{"compound": "Na₄MgGe₂Se₆", "space_group": "C2", "method": "SevenNet-l3i5 (machine-learned potential)", "formation energy [eV/atom]": -0.89}
{"compound": "MgAg₃In₃", "space_group": "R3̄", "method": "r²SCAN+SOC", "remark": "doubtful: it includes the strain energy of another functional's geometry", "formation energy [eV/atom]": -0.09}
{"compound": "ScClI₂", "space_group": "C2/m", "system": "nanosheet, layer number N = 1", "method": "BEEF-vdW", "remark": "doubtful: it includes the strain energy of another functional's geometry", "formation energy [eV/atom]": -1.69}
{"compound": "BaLaNO", "space_group": "R3m", "method": "MACE-MPA-0 (machine-learned potential)", "formation energy [eV/atom]": -1.96}
{"compound": "Sc2FeIn", "space_group": "P4/mmm", "method": "HSE06", "remark": "doubtful: it includes the strain energy of another functional's geometry", "formation energy [eV/atom]": -0.14}
{"compound": "IrCo2", "space_group": "C2/m", "method": "SevenNet-l3i5 (machine-learned potential)", "formation energy [eV/atom]": -0.02}
{"compound": "h-YInO₃", "method": "optB86b-vdW", "remark": "doubtful: it includes the strain energy of another functional's geometry", "formation energy [eV/atom]": -2.80}
{"compound": "BaMg₂AgSi", "space_group": "I4mm", "method": "LDA", "remark": "doubtful: it includes the strain energy of another functional's geometry", "formation energy [eV/atom]": -0.31}
{"compound": "In₇AlP₄As₄", "space_group": "Pm", "method": "HSE06", "formation energy [eV/atom]": -0.37}
{"compound": "MnRhTe", "space_group": "F4̄3m", "method": "r2SCAN", "remark": "doubtful: it includes the strain energy of another functional's geometry", "formation energy [eV/atom]": -0.46}
{"compound": "Ca₂AlGeAs", "space_group": "P2₁/m", "method": "PBEsol", "formation energy [eV/atom]": -0.77}
{"compound": "Bi₂Sb₂S₃Te₃", "space_group": "P2/m", "method": "rVV10", "formation energy [eV/atom]": -0.27}
{"compound": "Y₃Co₂Zn", "space_group": "P4/mmm", "method": "mBEEF", "remark": "doubtful: it includes the strain energy of another functional's geometry", "formation energy [eV/atom]": -0.29}
{"compound": "TiWB2", "space_group": "Amm2", "method": "MS-B86bl", "remark": "doubtful: it includes the strain energy of another functional's geometry", "formation energy [eV/atom]": -0.77}
{"compound": "NbRh", "space_group": "P21/m", "method": "PBEsol", "formation energy [eV/atom]": -0.42}
{"compound": "Li₂Sn₃PbCl₁₀", "space_group": "P1", "method": "PBEsol", "formation energy [eV/atom]": -1.25}